Formula & Symmetry & System & Theory & Remark & Result \\
\hline
WS2, 6 layers, AbA/CaC/BcB/CaC/AbA/BcB stacking & - & stacking order: bottom → top, anions: uppercase & rev-vdW-DF2 with spin-orbit coupling & not checked against measurements & share of the valence band maximum on layer 6 from the bottom 14 %; conduction band minimum relative to the vacuum above (at 0.53 of the way from Γ to K) -4.539 eV; share of the conduction band minimum on layer 1 from the bottom 5 %; share of the conduction band minimum on layer 2 from the bottom 21 %; share of the conduction band minimum on layer 3 from the bottom 42 %; share of the conduction band minimum on layer 4 from the bottom 24 % \\
clean C54 TiSi2(001) surface & - & C atom (bonded to 3 H and C; 3.2 Å above the adsorbate-free surface's top heavy atom; one of 5 alike) of intact adsorbed W(NtBu)2(NMe2)2, areal coverage of 0.64 per square nanometer & r2SCAN ΔSCF on r2SCAN+rVV10 geometries & its lab check passed, but had no case like this; the thin slab distorts; the surface is metastable, as it has a lower form; partly dissociated, with a bond stretched by over 18%; a bond of the surface opens & core-level C 1s binding energy (from the Fermi level, calibrated to one measured line) 284.44 eV \\
a-InGaZnO (In:Ga:Zn = 1:4:1) & - & O atom (bonded to 1 In, 1 Ga and 1 Zn; 3.41 Å from the defect) at an O vacancy holding one H (charge +1; as H on metal; the missing O was bonded to 1 In, 1 Ga and 1 Zn; nearest metals Ga at 2.1 Å, Zn at 2.1 Å, In at 2.7 Å, Ga at 2.7 Å and Zn at 3.1 Å) & LAK on r2SCAN geometries & such values missed their lab check; a learned potential made the glass & quadrupole coupling C_Q of ¹⁷O 4.07 MHz \\
pristine Nb(110) & - & ordered monolayer of the thiol C6H6S (R-SH → RS* + ½ H2, R = phenyl), grafting density 5.21 molecules/nm², 2 per simulation cell & rev-vdW-DF2 & - & mean number of bonds to the surface 3.5 per molecule; mean bond length from the molecule's S to the surface's Nb 2.54 Å \\
Si diffusion along the bcc Mo Σ3[1-10](111) STGB & - & - & DFT (PBEsol) & the same calculation in r2SCAN missed its lab check & energy of the substitutional Si above the most stable state of Si there 0.00 eV; energy of the Si interstitial or interstitialcy above the most stable state of Si there 0.17 eV \\
freestanding anatase (I41/amd) TiO2 (101) slab with 6 cation layers & - & 2×1 cell, bare, 2 Sc_Ti + 1 V_O per 39 Å² cell, dopants in the second cation layer & r2SCAN+rVV10 & not checked against measurements & mean effective coordination number of Sc 5.45; mean bond length of Sc 2.047 Å; mean Bader charge of Sc 2.09 e; shortest distance from Sc to Sc 3.06 Å; shortest distance from Sc to O vacancy 1.90 Å; mean change in the bond vectors far from the dopants 0.03 Å \\
MoSi2 & I4/mmm & vacancy-assisted gallium migration, substitutional on the Si site, paired with V_Si & RPBE on r2SCAN geometries & the same calculation in r2SCAN missed its lab check; may not be converged with the cell's size & activation energy of diffusion at a fixed vacancy concentration 0.68 eV \\
clean Y2O3(111) surface of the bixbyite phase & - & reaction YCl3* + en(g) → YCl3(en)* (en = ethylenediamine) at a top Y atom (originally bonded to 5 O), in-plane supercell area: 1.94 nm2 & ωB97M-V//r2SCAN+rVV10 & not checked against measurements; a state may be metastable & reaction energy of the ligand's uptake -1.03 eV \\
a-InGaZnO (In:Ga:Zn = 1:2:1) & - & O atom (bonded to 2 In, 1 Ga and 1 Zn; 2.93 Å from the defect) at interstitial H (charge +1; as a hydroxyl; nearest metals Ga at 2.5 Å, In at 2.7 Å, In at 3.0 Å, Zn at 3.0 Å and Ga at 3.1 Å) & r2SCAN meta-GGA & not checked against measurements; a learned potential made the glass; without the cell's charged background, about 0.2 eV higher per unit of positive charge; with the core hole its sign may differ & initial-state O 1s binding-energy shift (relative to its element's mean in the defect-free film) 0.19 eV; initial-state O 1s binding-energy shift (relative to the same atom without the defect) 0.16 eV \\
F-43m BP containing 6.7×10²⁰ cm⁻³ of Be_B defects (1.56% of B sites) & - & periodic neutral impurities, r2SCAN lattice of the undoped host, spin-orbit coupling neglected & r2SCAN meta-GGA & not checked against measurements & Fermi level below the valence band edge (undoped host with as many holes in jellium) 0.229 eV \\
C & Fd-3m & Mo_C center, charge +2, atom: C with 4 C at 1.53 to 1.62 Å and 1 Mo at 2.17 Å, 2.2 Å from the defect & PBEsol ΔSCF on r2SCAN geometries & such values missed their lab check; one k-point can split like atoms by about 0.3 eV & core-level C 1s binding-energy shift (relative to the perfect crystal) 2.41 eV \\
a free-standing (100) film of 6 cation layers cut from polar orthorhombic (Pca21) ZrO2 & - & polar axis c, with 1 H2O taken up on each face per 26 Å² cell & HSE06 on r2SCAN+rVV10 geometries & not checked against measurements; the bare film is only metastable; sensitive to the arrangement of H & change in ionisation energy from the bare film (from the bulk band edge, mean of both faces) -0.60 eV \\
hydrogen interstitial (H_i) in the vicinity of the monolayer WSe2/a-Al2O3 interface & - & 0.4 Å into monolayer WSe2 from interface 2, bonded to 1 O in charge state +1 and to 1 Al in charge state -1 & r2SCAN+rVV10 & one site in one model; includes a wider rearrangement of the stack; not converged with the cell's size; a charge may be bound only by the small cell; its depth differs with its charge; the same calculation in HSE06 missed its lab check & effective correlation energy U (charge 0) -2.18 eV \\
hydroxylated monoclinic HfO2(-111), with 2.3 terminal OH and 2.3 bridging OH per nm² & - & band of the antisymmetric C-H stretch of CH3 bonded to C (3 modes per cell) at the reacting site after the step O-H* + GaEt3 → O-GaEt2* + C2H6, 1.3 nm² cell & rev-vdW-DF2 & such values missed their lab check in r2SCAN+rVV10; the product may have lower forms & harmonic wavenumber (intensity-weighted mean) 2985 cm-1 \\
Q³ α-cristobalite SiO2(101) surface (4.9 SiOH nm⁻²) & - & band of the rock of CH3 bonded to Si (the highest in wavenumber of 3 such; 3 modes per cell) at the reacting site before the step O-SiMe3* + AlMe3 → O-AlMe2* + SiMe4 (earlier: SiMe3(NMe2) binds at O-H and loses NMe2 as HNMe2), slab model with a cell area of 1.6 nm² & r2SCAN+rVV10 & such values missed their lab check in r2SCAN+rVV10 & harmonic wavenumber of the band's lowest mode 852 cm-1; harmonic wavenumber of the band's highest mode 875 cm-1; harmonic wavenumber (as seen by a field normal to the surface) 875 cm-1; harmonic wavenumber (as seen by a field parallel to the surface) 855 cm-1 \\
Ga-Zn-O in the amorphous phase (Ga:Zn at. ratio 1:1) & - & O atom (bonded to 2 Ga and 1 Zn; 3.17 Å from the defect) at an O vacancy holding one H (charge +1; as H on metal; the missing O was bonded to 2 Ga and 1 Zn; nearest metals Ga at 1.8 Å, Zn at 2.0 Å, Ga at 3.1 Å, Ga at 3.5 Å and Zn at 3.6 Å) & LAK on r2SCAN geometries & such values missed their lab check; a learned potential made the glass & quadrupole coupling C_Q of ¹⁷O 4.36 MHz \\
bilayer of GaSe-type Ga2SSe (S-Ga-Ga-Se from the bottom) on PtSe2 in AbC CbbC stacking & - & sites labeled bottom to top, uppercase for anions and lowercase for cations, strained to the same lattice parameter & r2SCAN+rVV10 & not checked against measurements & energy relative to AbC AccA stacking 75.28 meV per unit cell; interlayer spacing between the facing atomic planes 3.856 Å; electrostatic potential step (vacuum above minus below) 276.5 mV \\
Re at the bcc W Σ5 (210)[001] symmetric tilt GB & - & 1 solute atom per 0.90 nm² & r2SCAN meta-GGA & only its sign was checked against measurements & Rice-Wang change in the work of separation per solute atom (negative if embrittling) (solute at its most stable site on either fracture surface) 0.09 eV; change in the work of separation per area (solute at its most stable site on either fracture surface) 0.02 J/m² \\
the aqueous cleavage of the Zn-O bond of Zn(OH)(H2O)2-OSn(OH)3 (a cluster model of an oxide of In, Ga, Zn or Sn, such as IGZO or ITO) by HF & - & 3 further explicit waters, etchant at 1 mol/L, a path on which the metal first binds the new group & ωB97M-V/SMD//B3LYP-D4 & this method missed its lab check; includes the metal's uptake of water; the metal may hold too few waters; forms with a further bridge, which can be much lower, were left out & Gibbs energy of the reactant complex relative to the separated reactants (25 °C) -112.4 kJ/mol; Gibbs energy of the first transition state relative to the separated reactants (Zn-F forms, 25 °C) -99.5 kJ/mol; Gibbs energy of the intermediate relative to the separated reactants (with the bond whole and a new group other than water on the metal, 25 °C) -121.9 kJ/mol; Gibbs energy of the second transition state relative to the separated reactants (Zn-O breaks, 25 °C) -80.0 kJ/mol; Gibbs energy of the product complex relative to the separated reactants (25 °C) -98.6 kJ/mol \\
the first transition state in the aqueous cleavage of the Si-C bond of Si(OH)2F-CH2SiH3 (a cluster model of SiC or SiCO) by HF with H3O⁺ & - & 3 further explicit waters, etchant at 1 mol/L, its parts already together, associative path; at this point: Si-F forms and H transfer & ωB97M-V/SMD//B3LYP-D4 & - & Si-C Wiberg bond order (bond to the leaving group) 0.80; intrinsic atomic orbital charge on the central Si 1.87 e; intrinsic atomic orbital charge on the leaving C -1.13 e; Si-F Wiberg bond order (forming bond) 0.19 \\
C vacancy near the interface of SiO2 on the (1-100) face of 4H-SiC & - & in 4H-SiC, 1.2 Å from interface 2, site coordinated by 4 Si & HISS & one site in one model; the carrier is trapped on other atoms nearby; involves a charge that breaks a bond of the interface's own; the same calculation in HSE06 missed its lab check & effective correlation energy U (charge -1) -0.42 eV \\
breaking of the Ga-N bond in a cluster model of GaN, GaCl2(H2O)-NH2, on reaction with HF in the aqueous phase & - & extra explicit waters: 3, etchant: 1 M, path: new group binds to the metal first & ωB97M-V/SMD//B3LYP-D4 & this method missed its lab check; the metal has fewer neighbors than in many solids, so may react far more easily than its film; the metal may hold too few waters; ωB97M-V's barriers on metals are below measured ones & Gibbs energy barrier at 25 °C (largest rise from the reactants or any minimum reached first) 41.8 kJ/mol; log10 of the Eyring rate per bond in s⁻¹ (25 °C, 1 mol/L of etchant) 5.5 \\
bare TiN(100) & - & ordered monolayer of the phosphonic acid C6H2F5O3P (R-PO(OH)2 → RPO3H* + ½ H2, R = pentafluorophenyl), 2.8 molecules per nm², 1 per cell & optB88-vdW on rev-vdW-DF2 geometries & this kind of calculation missed its lab check; such changes were mostly too negative; noisy by about 0.05 eV & change in work function on coating 1.00 eV \\
cubic CeO2 & - & P_i center & HSE06 hybrid DFT & a lower state may be missing; an unsure finite-size correction; this method missed its lab check on levels & emission width at 300 K (hole capture at charge +4) 0.67 eV \\
pristine Rh(111) & - & ordered monolayer of the sulfonic acid C18H38O3S (R-SO3H → RSO3* + ½ H2, R = octadecyl), grafting density 3.22 molecules/nm², 1 per simulation cell & BEEF-vdW on rev-vdW-DF2 geometries & this kind of calculation missed its lab check; such changes were mostly too negative & change in work function on coating -0.06 eV \\
zinc-blende GaP & F-43m & H_i-O_P pair, charge +2, atom: Ga with 1 O at 2.06 Å and 3 P at 2.32 to 2.38 Å, 2.1 Å from the defect & HSE06 ΔSCF on r2SCAN geometries & such values missed their lab check, which had only other elements; one k-point can split like atoms by about 0.3 eV & core-level Ga 2p binding-energy shift (relative to the perfect crystal) 1.03 eV \\
In-Zn-O in the amorphous phase (In:Zn at. ratio 2:1) & - & O atom (neighbours Zn at 1.96 Å (which has 4 O), In at 2.10 Å (6 O), In at 2.22 Å (5 O); 2.36 Å from the defect) at an O vacancy with one H 4.4 Å away (charge -1; as H on metal; the missing O was bonded to 2 In and 2 Zn; the metals nearest to the vacant site are In at 1.8 Å, In at 2.0 Å, Zn at 2.2 Å, Zn at 3.2 Å and In at 3.5 Å) & HSE06 on r2SCAN geometries & such values missed their lab check; a learned potential made the glass; the structure isn't a minimum in HSE06; it may ionize in a larger cell; metals trap two of the electrons, and in HSE06 such forms are almost never as stable as charge +1 & quadrupole coupling C_Q of ¹⁷O 5.03 MHz; field-gradient asymmetry η 0.55 \\
In-Zn-O in the amorphous phase (In:Zn at. ratio 1:3) & - & O atom (bonded to 2 In and 2 Zn; 1.93 Å from the defect) at an O vacancy (charge +2; the missing O was bonded to 3 In and 1 Zn; nearest metals In at 2.0 Å, Zn at 2.3 Å, In at 2.4 Å, In at 2.7 Å and In at 3.5 Å) & r2SCAN meta-GGA & not checked against measurements; a learned potential made the glass; includes a lasting rearrangement of the glass; without the cell's charged background, about 0.2 eV higher per unit of positive charge; with the core hole its sign may differ & initial-state O 1s binding-energy shift (relative to its element's mean in the defect-free film) 0.19 eV; initial-state O 1s binding-energy shift (relative to the same atom without the defect) 0.43 eV \\
B diffusion along the coincidence interface of Rh(111) with TiN(001) & - & domain-matched at 16:11 surface unit cells, 4.3° twist, TiN carrying strains of 2.4% and -0.8% & DFT (PBEsol) & the same calculation in r2SCAN missed its lab check; an idealized interface & segregation energy from its most stable site in bulk Rh (negative if bound) -1.23 eV \\
bare Ru(0001) surface & - & band of the skeletal bend at C bonded to O, two Ru and W (mixed with the skeletal bend at C bonded to O and W; skeletal bend at W bonded to five C and four Ru; the highest in wavenumber of 3 such; one mode per cell) at the reacting site after the step W(CO)6 → W(CO)5* + CO*, slab model with a cell area of 1.0 nm² & rev-vdW-DF2 & such values missed their lab check in r2SCAN+rVV10; the product may have lower forms & harmonic wavenumber 507 cm-1 \\
cubic zinc-blende ZnO with Ti substituted on 4.17% of the cation sites and 4.17% of the cation sites left vacant for charge compensation & - & no applied stress, one SQS realization with cell contents Zn44Ti2O48 & DFT (PBEsol) & not checked against measurements & lattice constant a 4.552 Å \\
α-Al2O3 & R-3c & Mn_Al center, charge -1, spin 5/2, about C3 symmetry, nucleus: Al with 6 O at 1.83 to 2.02 Å, 2.82 Å from the atom with the most spin, mean of 3 alike & r2SCAN on HSE06 geometries & - & quadrupole coupling eQVzz/h of ²⁷Al 1.89 MHz; net spin on the atom (in its Voronoi cell) 0.001 electrons \\